Computed values

Formula, Symmetry, Case, Functional, Remark, Result
Ca2Pt7GaSi3, I-4m2, "Hf substituting for Ca, 1 in 4", r2SCAN-L, doubtful: it includes the strain energy of another functional's geometry, substitution energy 0.96 eV
cesium strontium bromide(101̄1) surface, R3̄, 13.4 Å film, BLYP, -, IP 5.43 eV
Na₅HCl₄, R3̄m, -, PET-OMat-S+D3(BJ) (machine-learned potential), -, elastic stiffness coefficient c44 19.21 GPa; Voigt-Reuss-Hill Poisson ratio ν_VRH 0.232; polycrystalline longitudinal sound velocity 4.530 km/s; polycrystalline transverse sound velocity 2.675 km/s; Debye temperature from elastic constants 323.6 K
ScNbB₃(001) surface, Cmcm, 9.3 Å film, PET-MAD-S 1.6 (machine-learned potential), -, E_surf 3.38 J/m^2
Ca₃Ni₄Cu₄, I4̄2m, "Cu-site Ag (AgCu), 1 in 12", r2SCAN+rVV10, -, substitution energy 0.09 eV
Sc4Pt2Ag, R-3m, "(0001) surface, 7.4 Å film", PBEsol, -, density of electronic states g(E) within roughly 0.2 eV on either side of the Fermi level 0.659 states/eV per atom
YTl2GaI6, R3, -, r²SCAN, -, theoretical largest spacing between adjacent energy levels near the Fermi level 2.850 eV; theoretical HOMO-LUMO energy gap ΔEHL 2.850 eV
plutonium monosilicide, Pnma, -, HSE06, -, theoretical energy band gap 0.00 eV
SrCaNi3, P3m1, -, r²SCAN, -, mean atomic volume 23.6 Å³/atom
Ru₄Pd₄SbAs₃, P4̄3m, -, PET-OMAD-S (machine-learned potential), -, bulk modulus K 182 GPa
LiPoO₂Br(001) surface, P2₁/m, 21.5 Å film, HSE06, -, theoretical min. direct gap 2.907 eV
CdTiN₂, Pna2₁, -, AM05, doubtful: it includes the strain energy of another functional's geometry, heat of formation -0.67 eV/atom
Hf5In3, Cmmm, "neutral In vacancy (next to 10 Hf and 2 In), 32-atom cell, Hf-rich", r2SCAN+D3(BJ), -, E_form 2.80 eV
Pb₂SeO₄F₂(001) surface, C2/c, 8.3 Å film, HISS, doubtful: it includes the strain energy of another functional's geometry, E_surf 0.24 J/m^2
skutterudite SrRu₄Sb₁₂, -, "Sb-site Ge (GeSb), 1 in 24", r²SCAN, -, substitution energy 0.78 eV
RaS₂(010) surface, C2/c, 9.6 Å film, PBEsol, -, E_surf 0.54 J/m^2
Zn₆SnO₈, Fm3̄m, -, PBEsol, -, maximum zone-centre phonon frequency ω_max of the modelled cell 578.4 1/cm; Voigt-Reuss-Hill Poisson ratio ν_VRH 0.327; polycrystalline longitudinal sound velocity 5.917 km/s; polycrystalline transverse sound velocity 2.997 km/s; Debye temperature from elastic constants 454.2 K
Hf₂Te(100) surface, C2/m, 22.6 Å film, r²SCAN, -, E_surf 0.87 J/m^2
La2Rh3PtP4, C222, "neutral La vacancy, 30-atom cell", vdW-DF2, -, density of electronic states g(E) within roughly 0.4 eV on either side of the Fermi level 0.564 states/eV per atom
TaW₃Mo₂, P4/mmm, -, EAM (force field), -, elastic stiffness coefficient c44 128.2 GPa; Voigt-Reuss-Hill Poisson ratio ν_VRH 0.295; polycrystalline longitudinal sound velocity 5.224 km/s; polycrystalline transverse sound velocity 2.817 km/s; Debye temperature from elastic constants 370.5 K
strontium titanium trioxide(101̄1) surface, R3̄, 13.3 Å film, HSE06, -, mean distance to the closest neighbouring atom 1.963 angstrom; film thickness (nucleus to nucleus) 12.99 angstrom; shortest interatomic contact 1.739 angstrom
Hf₃SnSSe₇, P3m1, "neutral Sn on the Hf site (SnHf) (site 3 of 3), 36-atom cell, from the pure elements", r2SCAN+rVV10, doubtful: it includes the strain energy of another functional's geometry, E_form 3.82 eV
Zr5NbB5, C2/m, -, r²SCAN, -, density of electronic states g(E) within roughly 0.4 eV on either side of the Fermi level 0.468 states/eV per atom
HfTi₂Al₄, I4/mmm, "Al-site In (InAl), 1 in 16", HSE06, -, density of electronic states g(E) within roughly 0.4 eV on either side of the Fermi level 0.510 states/eV per atom
SrCuBiS3, P21/m, "(010) surface, 5.9 Å film", vdW-DF2, -, IP 4.72 eV
Co₃Pt₂NiSi₃, P3m1, -, HSEsol, -, density of electronic states g(E) within roughly 0.4 eV on either side of the Fermi level 0.278 states/eV per atom
Ta2MoSi2C5, P3m1, "Al substituting for Si (site 1 of 2), 1 in 8", r2SCAN+SOC, -, density of electronic states g(E) within roughly 0.4 eV on either side of the Fermi level 0.379 states/eV per atom
La₃B₄, Immm, -, HSE06, -, density of electronic states g(E) within roughly 0.4 eV on either side of the Fermi level 0.530 states/eV per atom
Rh₂NiAl₄, R3̄m, -, PBEsol, without LO-TO splitting, top zone-centre optical mode 360 1/cm
Y2CrAgC, P4/mmm, "neutral Ag vacancy, 30-atom cell, from the pure elements", r²SCAN, -, E_form 1.62 eV
Cu₂TeSe₃(010) surface, Cc, 17.1 Å film, WC, -, IP 4.79 eV
Ba2LaTaO6, R-3, "Zr substituting for La, 1 in 4", optB88-vdW, doubtful, net spin magnetization integrated over the cell 0.333 Bohr magnetons; highest spin magnetic moment among all atomic sites 0.081 Bohr magnetons